Simulation summary

Task: estimate the r2SCAN with HSE06's shift result for non-crystalline HfO2-TiO2 (molar ratio 50:50) (remark: a learned potential made the glass).
Answer: calculated optical band gap (Tauc) 4.20 eV and refractive index n at λ = 633 nm 2.251

Task: estimate the r2SCAN with HSE06's shift result for amorphous Al56Si44 oxide (remark: a learned potential made the glass).
Answer: calculated optical band gap (Tauc) 6.21 eV and refractive index n at λ = 633 nm 1.596

Q: What does r2SCAN with HSE06's shift give for amorphous Ti48Ta25Nb7Te20 oxide (remark: a learned potential made the glass)?
A: The calculated optical band gap (Tauc) is 3.90 eV and the refractive index n at λ = 633 nm is 2.275.

Task: estimate the r2SCAN with HSE06's shift result for non-crystalline Al2O3-HfO2 (molar ratio 47.1:52.9) (remark: a learned potential made the glass).
Answer: calculated optical band gap (Tauc) 5.91 eV and refractive index n at λ = 633 nm 1.853

Q: What does r2SCAN with HSE06's shift give for non-crystalline Te32Ga25Sb25In18 (remark: a learned potential made the glass; this method failed a lab check: Tauc gap, between like materials)?
A: The calculated optical band gap (Tauc) is 0.245 eV.

Task: estimate the r2SCAN with HSE06's shift result for amorphous Zr42Hf31La27 oxynitride with 40% N (remark: a learned potential made the glass).
Answer: calculated optical band gap (Tauc) 3.30 eV and refractive index n at λ = 633 nm 2.400

Q: What does r2SCAN with HSE06's shift give for non-crystalline S39Si35Ge26 (remark: a learned potential made the glass; this method failed a lab check: Tauc gap, between like materials)?
A: The calculated optical band gap (Tauc) is 1.24 eV.

Q: What does r2SCAN with HSE06's shift give for amorphous Sr40Al30Si30 oxide (remark: a learned potential made the glass)?
A: The calculated optical band gap (Tauc) is 5.75 eV and the refractive index n at λ = 633 nm is 1.643.